First-principles data

compound & space group & method & calculated band gap [eV] \\
\hline
K8SrCaW4ReO20(AsO4) & R3 & GW (G₀W₀@r²SCAN) & 5.94 \\
Pb2TiReO6 & C2/m & HSE06 & 1.06 \\